| Compound | Case | Functional | Remark | Electron affinity χ [eV] |
|---|---|---|---|---|
| HfS₂ | sheet | optB88-vdW | - | 5.33 |
| SiSSe | sheet, same cell size and shape as GeSSe | PBE | doubtful | 5.55 |
| MoSSe | sheet, +2% in-plane biaxial strain | HSE06@PBE | doubtful | 3.59 |
| WO₂ | sheet | PBE0@PBE | - | 4.33 |
| SnZnSe₂ | sheet, same cell size and shape as SnZnS₂ | HSE06@PBE | doubtful | 3.63 |
| BiSbSeTe₂ | sheet, +1% in-plane biaxial strain | WC | - | 3.93 |
| HfZrSe₄ | sheet | HSE06 | doubtful: the step to a band edge, which was taken from another method's bands, may not hold here | 4.91 |
| GaN | sheet | PBEsol | - | 3.04 |
| GeSe | sheet, -1.5% in-plane biaxial strain | HSE06 | - | 3.19 |
| As₂Sb₂SeS₃Te₂ | sheet | r2SCAN | doubtful | 4.97 |
| Ge₂PBr | sheet, uniaxial Δa/a_0 = +2.4% at fixed transverse dimensions, with a the shortest lattice vector | HSE06@PBE | - | 4.35 |
| BiSbSe₂Te | sheet, +1% in-plane biaxial strain | PBEsol | - | 4.89 |
| WMoS₄ | sheet, in-plane uniaxial ε = +2%, ⊥ shortest lattice translation | TPSS | - | 4.13 |
| HfSnS₂Se₂ | sheet, uniaxial Δa/a_0 = +1.5% at fixed transverse dimensions, with a the shortest lattice vector | HSEsol | doubtful | 6.17 |
| PbCl₂ | sheet, +1% uniaxial strain along the shortest lattice vector | PBEsol | - | 4.30 |
| In₅GaSe₆ | sheet, +0.75% in-plane biaxial strain | r2SCAN | doubtful | 4.39 |
| MoSTe | sheet, -2% uniaxial strain along the shortest lattice vector | HSE06@PBE | doubtful | 4.50 |
| PbZnTe₂ | sheet, +1% in-plane biaxial strain | PBE | - | 4.50 |
| GeSb2Te4 | sheet, +1% uniaxial strain along a shortest lattice vector | HSE06@PBE | - | 4.05 |
| BiSbS₃ | sheet, +0.8% in-plane biaxial strain | optB88-vdW | doubtful | 5.73 |
| Al2SeS | sheet | r2SCAN+D3(BJ) | - | 3.87 |
| Ti₂S₃Se | sheet | HSE06 | doubtful: this k-mesh is coarse for a metal | 5.43 |
| AuHO₂ | sheet, +1.5% uniaxial strain along the shortest lattice vector | PBEsol | doubtful | 5.22 |
| Hf₂SnS₃Se₃ | sheet | HSE06 | doubtful | 5.30 |